Computed values

AlN (aluminium nitride), sulfur–vacancy complex (S_N–Vac_Al), charge -1, spin 1/2, about C1 symmetry, nucleus: N with 4 Al at 1.88 to 1.90 Å, 2.89 Å from the atom with the most spin, the higher in isotropic coupling's size of 2 such by HSE06 → principal component of A(¹⁴N) with the smallest absolute value 1.94 MHz, intermediate-magnitude principal value of the ¹⁴N hyperfine tensor 1.95 MHz, ¹⁴N HFC tensor principal value of greatest magnitude 8.75 MHz, core spin-polarisation contribution to the ¹⁴N Fermi contact term -2.09 MHz